First-principles data

ordered Sr₀.₅Ca₀.₅SnO₃ (Amm2, orthorhombic) by PBEsol => static dielectric constant κ 13.3
Sr₃Ca₃GeO₈ (C2/m, monoclinic), (001) biaxial strain, ε = -3% by r2SCAN => static dielectric constant κ 18.6
calcium pyrovanadate (C2/m, monoclinic) by PBEsol => static dielectric constant κ 9.6
ordered In₀.₅Ga₁.₅STe₂ (P1, triclinic) by r2SCAN => static dielectric constant κ 11.7
SrGeF6 (Fm-3m), +2.4% biaxial strain in the (111) plane, other dimensions held by PBEsol => static dielectric constant κ 5.1
Sr₂OI₂ (Ibam, orthorhombic), (100) biaxial strain, ε = -1% by r2SCAN+D4 => static dielectric constant κ 9.5
Sr₃Al₂As₄ (C2/c, monoclinic), under an applied pressure of 1.5 GPa by r2SCAN+D3(BJ) => static dielectric constant κ 14.4
Tl2CdPbBr6 (R3) by PBEsol => static dielectric constant κ 16.2